Ta-doped WS$_2$ (10^20.67 cm⁻³) grown at 1100 °C with an anion share of 0.85 / VASP (PBEsol) (remark: an upper limit) / log₁₀(compensating charge density/cm⁻³) 12